Computed values

Hf monomer at a close-packed step on W(110); RPBE; energy at the lower step edge relative to the terrace: -0.800 eV
a single Zn adatom at a close-packed step of Ir(100); r2SCAN+rVV10; energy at the lower step edge relative to the terrace: -0.183 eV
one W adatom at the triangular-microfaceted B step of the Ru(0001) surface; RPBE (remark: the adatom is metastable, as it's lower once it enters or rearranges the surface); energy at the lower step edge relative to the terrace: -0.634 eV
single Mo adatom at a type-A step edge (square microfacet) of Ag(111); RPBE (remark: the adatom is metastable, as it's lower once it enters or rearranges the surface); energy at the lower step edge relative to the terrace: -0.567 eV
one Mn adatom at the triangular-microfaceted B step of the Pd(111) surface; r2SCAN+rVV10 (remark: the slab's magnetism may be an artefact); energy at the lower step edge relative to the terrace: -0.805 eV
a single Mo adatom at an A step (with a square microfacet) of Al(111); r2SCAN+rVV10 (remark: the adatom is metastable, as it's lower once it enters or rearranges the surface); energy at the lower step edge relative to the terrace: -1.521 eV
one Mo adatom at the triangular-microfaceted B step of the Re(0001) surface; RPBE; energy at the lower step edge relative to the terrace: -0.645 eV
single W adatom at a type-A step edge (square microfacet) of Os(0001); RPBE; energy at the lower step edge relative to the terrace: -1.421 eV
a single Ti adatom at an A step (with a square microfacet) of Co(0001); r2SCAN+rVV10; energy at the lower step edge relative to the terrace: -0.472 eV